Within HSE06, pyrite-type MgTe2 (Pa-3) is found to have a computed band-gap energy of 1.9 eV.

The (111) surface plane of Hf8C3N2 (C2/m, No. 12) was studied in r2SCAN, where its surface formation energy equals 2.3 J/m2.

Within HSE06, Lu2MnTiO6 (P21/c, No. 14) is found to have a computed band-gap energy of 3.3 eV.

Cu16Zn8Ge8OS31 (Cm) was studied in r2SCANh, where its average volume per atom equals 18 Å3/atom.

ThFe2Si2 (I4/mmm, No. 139) was studied in r2SCAN, where its G-modulus equals 77 GPa and its Young's modulus equals 192 GPa.

hafnium nickel tin half-Heusler was studied in RPA on RPBE's orbitals, for r2SCAN's lowest face, where its RPA surface energy equals 2.17 J/m2.

Within r2SCAN, bismuth bromide (Pnma, No. 62) (without spin polarization) is found to have a mass per unit volume of 5.49 g/cm³ and a cohesive energy (E_coh) of 2.35 eV/atom. Experiment gives BiBr3 (P21/c) a density of 5720 kg/m³, or 5.72 g/cm³ (298 K) and a cohesive energy of 1.96 eV per atom (heats of formation).

Within the study of doping limits (r2SCAN, against HSE06's band edges), BaSrCaIn6O12 (P-6, No. 174) is found to have an n-type doping limit below the CBM of 1.38 eV and a p-type doping limit above the VBM of 1.55 eV.

The (101) surface plane of kesterite Ag2ZnSnTe4 was studied in r2SCAN, where its surface formation energy equals 0.3 J/m2.

Na6Si2Se7 (C2/c, No. 15) was studied in r2SCAN+rVV10, where its G-modulus equals 12 GPa and its Young's modulus equals 32 GPa.

Within r2SCAN, the (105) surface plane of Fe2Co3 (I4/mmm, No. 139) is found to have a work function of 4.9 eV.

Within the study of doping limits (r2SCAN, against HSE06's band edges), MnAlSi (I4mm, No. 107) is found to have an n-type doping limit below the CBM of 0.69 eV, a p-type doping limit above the VBM of 0.71 eV and a max(n-type doping limit below CBM, p-type doping limit above VBM) of 0.71 eV.

Ba2La2Se5 (Pnma, No. 62) was studied in r2SCAN, where its total magnetic moment per atom equals 0.0 μB/atom.

The (10-10) surface plane of PrNi5Sn (P63/mmc, No. 194) was studied in r2SCAN, where its *H2O adsorption energy ΔE from r2SCAN equals -0.73 eV, its *NH3 adsorption energy ΔE from r2SCAN equals -0.96 eV and its ΔEad(H2O) − ΔEad(NH3) from DFT with r²SCAN equals 0.225 eV.

Fe2O2(TeO3) (P21/c) was studied in r2SCAN+U, where its G-modulus equals 58 GPa and its Young's modulus equals 146 GPa.

Within r2SCAN+rVV10, Sb4Te5Se (P2/m, No. 10) is found to have a ΔHf of -0.2 eV/atom.